Within RS-DDH, aluminum tantalate (Cmmm) (lattice fixed to that of GaTaO4) is found to have a calculated band gap of 4.10 eV. Experimentally, HgK2Se4Sn (tetragonal) at ambient pressure has a band gap of 2.01 eV. HgK2Se4Sn (I-42m) (under 4 GPa pressure) was studied in LC-ωPBE, where its calculated band gap equals 7.02 eV.